formula; symmetry; system; method; calculated band gap E_g [eV]
MgTlBiCl6; P312; (11-20) in-plane biaxial strain of +2.4%; HSE06; 4.62